First-principles data

Q: What does r2SCAN give for Sn<sub>3</sub>Ir<sub>2</sub>Ge [R3m, rhombohedral]?
A: The density is 10.96 g/cm³, the cohesive energy is 4.89 eV/atom and the states at Fermi level is 0.468 per eV per atom.